Computed values

| compound | case | method | remark | result |
|---|---|---|---|---|
| (111) facet of MgO, hydroxylated to 13.1 bridging OH per nm² | C atom (in C5H5MgO3; bonded to H and 2 C; C-C 1.36 to 1.46 Å) of the adsorbed product of the step O-Mg(C5H5)* + O3 → O-Mg(C5H5O3)* (earlier: MgCp2 binds at O-H and loses Cp as CpH), surface concentration Γ = 1.09 nm⁻² | HSE06 ΔSCF on r2SCAN+rVV10 geometries | not checked against measurements; the product may have lower forms | chemical shift of the C 1s binding energy against C with H, 2 C and Mg neighbours in magnesocene vapour -2.09 eV |
| bare Ir(111) | C atom (bonded to 3 H and C; one of 3 alike) of intact adsorbed tBuNH2, coverage 0.98 per nm² | r2SCAN ΔSCF on r2SCAN+rVV10 geometries | not checked against measurements | core-level C 1s binding-energy shift (relative to C bonded to 3 H and C in gaseous tBuNH2, after adding the adsorbate-free surface's work function) -0.44 eV; initial-state part of the C 1s shift (relative to C bonded to 3 H and C in gaseous tBuNH2, after adding the adsorbate-free surface's work function) 1.72 eV; final-state (screening) part of the C 1s shift (relative to C bonded to 3 H and C in gaseous tBuNH2, after adding the adsorbate-free surface's work function) -2.16 eV |
| pristine AlN(10-10) | C atom (bonded to 3 H and C; 2.4 Å above the adsorbate-free surface's top heavy atom; one of 2 alike) of intact adsorbed AlEt3, surface concentration Γ = 1.08 nm⁻² | r2SCAN ΔSCF on r2SCAN+rVV10 geometries | not checked against measurements; partly dissociated, with a bond stretched by over 18%; at best metastable, as a reacted form is lower | C 1s XPS chemical shift vs. C bonded to 3 H and one C in gaseous triethylaluminium -0.49 eV; initial-state term of the C 1s core-level shift versus C with 3 H and C neighbours in AlEt3 vapour 1.11 eV; ΔEFS(C 1s) relative to C bonded to 3 H and C in gaseous Al(C2H5)3 -1.60 eV |
| H-covered Ru(0001) (θ = 1 ML, fcc sites) | C atom (in C8H21HfO4; bonded to 2 H, O and C; C-O 1.45 Å, C-C 1.51 Å) of reacted Hf(OEt)4 (turned into C8H21HfO4 (with H from the slab, on Ru)), surface concentration Γ = 0.63 nm⁻² | RPBE ΔSCF on r2SCAN+rVV10 geometries | not checked against measurements; other products may be lower | core-level C 1s binding-energy shift (relative to C bonded to 2 H, O and C in gaseous Hf(OEt)4, after adding the adsorbate-free surface's work function) -0.42 eV |